rVV10 gives TlCdFBr2 (P21/m) ((001) in-plane biaxial strain of +0.5%) an energy relative to the unstrained cell of 0.121 meV/atom and a mean in-plane stress, positive in tension of 0.158 GPa. MEAM (force field) predicts that L12 FePt3 (under uniaxial strain of +3% in the [110] direction) (remark: not the ground state) has an energy relative to the unstrained cell of 6.737 meV/atom and a uniaxial stress, positive in tension of 4.716 GPa.